DFT results

SrZnGa2Sn (Imm2), (100) surface, 6.7 Å film by HISS (remark: doubtful: it includes the strain energy of another functional's geometry) => surface energy 0.7 J/m²